We ran r2SCAN+rVV10 on VPtSe4 (vanadium platinum selenide) (space group P-3m1) and found that its volume is 21 Å³/atom.